[r2SCAN+rVV10] Fe1 In2 Pd1 Ti2 Zn2 in P-4m2 (remark: doubtful): magnetic moment = 0.13 μ_B/atom
[LC-ωPBE] K2AuCoO4 in Pm: magnetic moment = 0.00 μ_B/atom
[PBEsol+SOC] O4 P1 V1 in I4_1/amd: magnetic moment = 0.33 μ_B/atom
[DFT (PBEsol)] Ba1 Ge1 Mn1 in P4/nmm, -3% biaxial strain in the (100) plane, other dimensions held: magnetic moment = 0.74 μ_B/atom
[PBEsol+SOC] rhombohedral lanthanum ferrite in R-3c, at 2.5 GPa: magnetic moment = 0.68 μ_B/atom [expt.: LaFeO3 (orthorhombic perovskite, Pnma) at ambient pressure: saturation moment per atom = 0.0088 μB (single crystal, in a saturating field, weak ferromagnetic moment of canted antiferromagnet, bulk)]
[DFT (r2SCAN)] Mn2AlB2 MAB phase in Cmmm: magnetic moment = 0.19 μ_B/atom
[DFT (PBEsol)] Au1 Co1 Cu1 in P3m1, +1% biaxial strain in the (11-20) plane: magnetic moment = 0.56 μ_B/atom
[hybrid DFT (HSE06)] Eu1 H1 O1 in R-3m, -3% biaxial strain in the (0001) plane: magnetic moment = 2.00 μ_B/atom
[PBEsol+SOC] F6 Fr1 Ru1 in R-3: magnetic moment = 0.37 μ_B/atom
[DFT (r2SCAN)] Hf2 N3 V1 in Immm: magnetic moment = 0.36 μ_B/atom
[DFT (r2SCAN)] Co4 Fe6 Ni1 Pd1 in C2/m (remark: doubtful: it relaxed to a cell whose proportions differ from the given one's by over 8%): magnetic moment = 2.21 μ_B/atom
[DFT (r2SCAN)] Co2 Fe1 La1 in R-3m: magnetic moment = 1.19 μ_B/atom